DFT results

According to r²SCAN on HSE06 geometries, a mercury dopant on a silicon site (Hg_Si) in beta-trisilicon tetranitride (P6_3/m) (charge 0, spin 1, about Cs symmetry, nucleus: N with 2 Si at 1.65 to 1.67 Å and 1 Hg at 2.04 Å, 3.45 Å from the atom with the most spin, mean of 2 alike) (remark: in a test radical the isotropic part was over 25% off the all-electron value) has an isotropic ¹⁴N hyperfine coupling a of 3.04 MHz and an axial ¹⁴N hyperfine coupling b (A∥ = a + 2b) of 2.44 MHz.

At the r²SCAN+rVV10 on r²SCAN geometries level, an extra Ti atom in amorphous Al2O3 (charge +1, Fermi level at mid-gap, mean over cells' lowest sites) (remark: not checked against measurements; a learned potential made the glass; charge or spin leaves the guest in some cells) shows a solution energy (against bulk Ti) of 0.10 eV and a solution energy (against a free Ti atom) of -4.78 eV.

According to harmonic transition-state theory on optB88-vdW//rev-vdW-DF2, the elementary step SiCl2I2* + * → SiCl2I* + I* on Mo5Si3(110) with Si termination (remark: the same calculation in rev-vdW-DF2 missed its lab check on barriers; DFT didn't follow the whole path) has a log10 of the forward rate constant in s⁻¹ (200 °C) of 11.3, a log10 of the forward rate constant in s⁻¹ (300 °C) of 11.5, a log10 of the forward rate constant in s⁻¹ (400 °C) of 11.7, a log10 of the backward rate constant in s⁻¹ (300 °C, per site at unit coverages) of -4.1 and a log10 of the reaction probability per collision from the gas (300 °C) of 0.0.

At the optB86b-vdW on r²SCAN geometries level, vacancy-mediated palladium diffusion in rhodium aluminide (RhAl) (Pm-3m) (on the Rh sublattice, in a pair with one Rh vacancy) (remark: not checked against measurements; an upper bound; activation energies built on it missed their lab check) shows a migration barrier (in all three dimensions) of 3.32 eV and a top of the highest hop in which the guest moves (above the lowest guest-vacancy pair) of 2.62 eV.

At the ωB97X-D3(BJ) level, the gas-phase silylation Rh(hfac)(CO)2 + SiH2Cl2 → Rh(SiHCl2)(CO)2 + Hhfac (Hhfac: hexafluoroacetylacetone (enol), hfac: hexafluoroacetylacetonate) shows a transition-state entropy at 298 K and 1 bar (relative to the separated reactants, singlet path, step 1 of 2) of -174.6 J/(mol K) and a zero-point contribution to the transition-state enthalpy (relative to the separated reactants, singlet path, step 1 of 2) of 1.0 kJ/mol.

At the B3LYP-D4/C-PCM level, Zr-O acid hydrolysis TS with H3O⁺ in water, Zr(OH)3-OZr(OH)3 cluster model of ZrO2 (2 further explicit waters, etchant at 1 mol/L, hydrolysis; at this point: Zr-O breaks) shows a Zr-O distance (bond to the leaving group) of 3.204 Å and a magnitude of the imaginary frequency of 96 cm-1.

According to rev-vdW-DF2, an ordered monolayer of the thiol C12H26S (R-SH → RS* + H*, R = dodecyl, H* on a surface anion) on clean alpha-Al2O3 (1-102) (surface density 4.11 molecules per nm², 1 in each cell) (remark: this kind of calculation missed its lab check) has a monolayer thickness (from the uncoated surface's top atom to the molecules', not counting H) of 12.5 Å.

At the HSE06 ΔSCF on r²SCAN geometries level, a zirconium dopant on an yttrium site neighboring a hydrogen interstitial (Zr_Y–H_i) in cubic yttrium(III) oxide (Ia-3) (charge 0, on the Y site with 6 O at 2.28 Å, atom: Zr with 6 O at 2.07 to 2.15 Å, part of the defect) (remark: such values missed their lab check, which had only other elements) shows a core-level Zr 3d binding-energy shift (relative to Zr on Y's site at charge +1) of -0.25 eV.